Calculated properties

Calculations on Sc3Au3Sb4 in #220 with r2SCAN yield an E_form of -0.68 eV per atom.
With r2SCAN, we obtain for NiSn in C2/m a bulk elastic modulus of 129 GPa.
With r2SCAN, we obtain for Pt8GaAlGe6 in Pm a mean atomic volume of 16.2 Å³ per atom.
Calculations on KBa7Sc4Nb4O24 in #215 with PBEsol yield a shear modulus G of 93 GPa and a Young's modulus E of 232 GPa.
With r2SCAN, we obtain for the (010) face of MoFe7As16 in #10 a surface energy γ of 1.24 J/m^2.
With r2SCAN, we obtain for Gd4Lu2Al9SiO23N in #5 (remark: the magnetic order is undecided) a net magnetization of 0.00 Bohr magnetons per atom.
With r2SCAN, we obtain for CuAl2TaN4 in #164 an E_form of -1.14 eV per atom.
With r2SCAN, we obtain for KLaO in P4/nmm a shear modulus G of 8 GPa and a Young's modulus E of 20 GPa.
Calculations on the (111) face of Y3Sb5O12 in #217 (differently terminated) with r2SCAN yield a surface energy γ of 0.89 J/m^2.
With r2SCAN, we obtain for MoSnSb in #127 a net magnetization of 0.00 Bohr magnetons per atom.
With r2SCAN, we obtain for MnFeAl12 in #38 a max. atomic moment of 1.01 μB, a volume magnetization μ0M of 0.00 T and a magnitude of the spin polarisation P at the Fermi energy of 0.00 %.
Calculations on Mg8Zn3O11 in R-3m with HSE06 yield an E_form of -2.42 eV per atom.
With r2SCAN, we obtain for Na3AgMo2O8 in #166 a shear modulus G of 27 GPa and a Young's modulus E of 72 GPa.
Calculations on NdNiSi2 in Cmcm with r2SCAN yield a D_calc of 6.27 g cm⁻³, an energy above the lowest-energy combination of other phases of -32 meV/atom and a DOS at the Fermi level of 0.40 per eV per atom.
With r2SCAN+rVV10, we obtain for the copper interstitial in LiInZr2S6 in #141 an excess volume of the cell with one added Cu atom over the pristine cell of -3.8 Å^3 and a change in the cell's net magnetic moment due to a single copper interstitial of 0.00 μB.
Calculations on PtCuAu6 in Fm-3m with r2SCAN yield a D_calc of 18.04 g cm⁻³, an energy above the lowest-energy combination of other phases of 45 meV/atom, an atomization energy per atom of 3.76 eV per atom and a DOS at the Fermi level of 0.29 per eV per atom.